Ba2OsN2 [I4/mmm] | DFT (r2SCAN) | hole effective mass m_h* harmonically averaged over directions: 0.470 m_0 | arithmetic mean of the Voigt and Reuss shear moduli: 26.95 GPa | E_VRH: 70.86 GPa | elastic stiffness constant C11: 101.5 GPa | elastic stiffness constant C12: 40.88 GPa
RuAu3Al4 [#123] | DFT-LDA | mean density of states in a window of roughly ±0.2 eV centred on E_F: 0.396 states/eV per atom
AgGa2PSe2 [I-4m2] | PET-OMat-S (machine-learned potential) | arithmetic mean of the Voigt and Reuss shear moduli: 24.21 GPa | E_VRH: 63.52 GPa | elastic stiffness constant C11: 95.49 GPa | elastic stiffness constant C12: 26.31 GPa | elastic stiffness constant C13: 44.43 GPa | elastic stiffness constant C33: 85.36 GPa
α-lead monoxide, +2.25% [100]/[001] shear strain | rVV10 | hole effective mass m_h* harmonically averaged over directions: 3.100 m_0 | strain energy: 0.574 meV/atom | shearing stress (τ): 0.393 GPa